Calculated properties

formula & symmetry & method & theoretical band gap [eV] \\
\hline
YNi3 & R-3m & r²SCAN & 0.00 \\